DFT results

monoclinic NH4Y(SO4)2·H2O (space group P21/c)
functional: r2SCAN
mean Bader basin volume (N): 14.9 Å³
mean Bader basin volume (H): 2.4 Å³
mean Bader basin volume (Y): 12.1 Å³
mean Bader basin volume (S): 3.4 Å³
mean Bader basin volume (O): 15.5 Å³

LiTaH4 (space group P4/mmm)
functional: r2SCAN
mean Bader basin volume (Li): 3.2 Å³
mean Bader basin volume (Ta): 13.8 Å³
mean Bader basin volume (H): 7.0 Å³

orthorhombic VMo2Si (space group Ama2)
functional: r2SCAN
mean Bader basin volume (V): 10.1 Å³
mean Bader basin volume (Mo): 15.2 Å³
mean Bader basin volume (Si): 15.2 Å³

monoclinic Tl4SbBr7 (space group C2/m)
functional: r2SCAN+rVV10
mean Bader basin volume (Tl): 33.6 Å³
mean Bader basin volume (Sb): 19.5 Å³
mean Bader basin volume (Br): 36.4 Å³

orthorhombic Ba5IrSb2 (space group Pnma)
functional: r2SCAN+rVV10
mean Bader basin volume (Ba): 31.1 Å³
mean Bader basin volume (Ir): 42.4 Å³
mean Bader basin volume (Sb): 53.4 Å³

triclinic C14H15ClHg2I2N2OS (space group P-1)
functional: r2SCAN+rVV10
mean Bader basin volume (N): 13.7 Å³
mean Bader basin volume (H): 6.3 Å³
mean Bader basin volume (Hg): 25.6 Å³
mean Bader basin volume (C): 10.4 Å³
mean Bader basin volume (O): 17.5 Å³
mean Bader basin volume (S): 17.1 Å³

monoclinic KPb2MoF8 (space group P2/m)
functional: r2SCAN+U
mean Bader basin volume (K): 18.5 Å³
mean Bader basin volume (Pb): 21.6 Å³
mean Bader basin volume (Mo): 13.1 Å³
mean Bader basin volume (F): 14.8 Å³

orthorhombic CoGa2 (space group Fddd)
functional: r2SCAN
mean Bader basin volume (Co): 12.6 Å³
mean Bader basin volume (Ga): 14.8 Å³

orthorhombic TaCu (space group Pmmn)
functional: r2SCAN
mean Bader basin volume (Ta): 16.2 Å³
mean Bader basin volume (Cu): 13.8 Å³

tetragonal La8Ge5Bi (space group I-4)
functional: r2SCAN
mean Bader basin volume (La): 25.3 Å³
mean Bader basin volume (Ge): 36.2 Å³
mean Bader basin volume (Bi): 42.5 Å³

orthorhombic Li2Se2O7 (space group Pnma)
functional: r2SCAN
mean Bader basin volume (Li): 3.2 Å³
mean Bader basin volume (Se): 8.5 Å³
mean Bader basin volume (O): 17.6 Å³

tetragonal Sc5RuAl4 (space group P4/mmm)
functional: r2SCAN
mean Bader basin volume (Sc): 11.9 Å³
mean Bader basin volume (Ru): 25.3 Å³
mean Bader basin volume (Al): 25.3 Å³

tetragonal CaNiPdGa2 (space group I-4m2)
functional: r2SCAN
mean Bader basin volume (Ca): 13.7 Å³
mean Bader basin volume (Ni): 16.1 Å³
mean Bader basin volume (Pd): 21.1 Å³
mean Bader basin volume (Ga): 18.5 Å³

orthorhombic NbNi2Ir (space group Pmmn)
functional: r2SCAN
mean Bader basin volume (Nb): 11.9 Å³
mean Bader basin volume (Ni): 11.3 Å³
mean Bader basin volume (Ir): 17.8 Å³

rhombohedral Ba2La2NiTe2O12 (space group R-3)
functional: r2SCAN+U
mean Bader basin volume (Ba): 22.3 Å³
mean Bader basin volume (La): 17.4 Å³
mean Bader basin volume (Ni): 9.0 Å³
mean Bader basin volume (Te): 8.5 Å³
mean Bader basin volume (O): 12.9 Å³

orthorhombic CsAuThTe3 (space group Cmcm)
functional: r2SCAN+rVV10
mean Bader basin volume (Cs): 38.1 Å³
mean Bader basin volume (Au): 26.9 Å³
mean Bader basin volume (Th): 23.2 Å³
mean Bader basin volume (Te): 43.0 Å³

monoclinic CsRb2BiCl6 (space group P21/c)
functional: r2SCAN+rVV10
mean Bader basin volume (Cs): 38.7 Å³
mean Bader basin volume (Rb): 28.8 Å³
mean Bader basin volume (Bi): 20.2 Å³
mean Bader basin volume (Cl): 36.7 Å³

hexagonal NbAu2 (space group P6/mmm)
functional: r2SCAN
mean Bader basin volume (Nb): 14.3 Å³
mean Bader basin volume (Au): 18.7 Å³

trigonal Sr2(OH)2ICl (space group P3m1)
functional: r2SCAN
mean Bader basin volume (Sr): 18.7 Å³
mean Bader basin volume (O): 19.6 Å³
mean Bader basin volume (H): 2.9 Å³
mean Bader basin volume (I): 47.6 Å³
mean Bader basin volume (Cl): 34.4 Å³

tetragonal CrAlP (space group I4mm)
functional: r2SCAN
mean Bader basin volume (Cr): 13.0 Å³
mean Bader basin volume (Al): 6.2 Å³
mean Bader basin volume (P): 17.4 Å³

cubic Hf4Rh12P (space group Im-3m)
functional: r2SCAN
mean Bader basin volume (Hf): 12.3 Å³
mean Bader basin volume (Rh): 16.4 Å³
mean Bader basin volume (P): 9.5 Å³

tetragonal ordered SrGa0.5Al3.5 (space group P-4m2)
functional: r2SCAN
mean Bader basin volume (Sr): 19.8 Å³
mean Bader basin volume (Ga): 26.7 Å³
mean Bader basin volume (Al): 22.1 Å³

Mg8Pd2In3 (space group Cmmm)
functional: r2SCAN
mean Bader basin volume (Mg): 8.3 Å³
mean Bader basin volume (Pd): 47.2 Å³
mean Bader basin volume (In): 41.8 Å³

triclinic Na6AuF12 (space group P-1)
functional: r2SCAN
mean Bader basin volume (Na): 8.4 Å³
mean Bader basin volume (Au): 11.4 Å³
mean Bader basin volume (F): 16.1 Å³